Crystal & Symmetry & Method & Remark & Energy of mixing from ScInAl2N4 and ScInGa2N4 in the Cm structure [meV/atom] \\
\hline
ScInAlGaN4 & Cm & r2SCAN & doubtful: the cell and its end members may not have kept one structure & 1.032 \\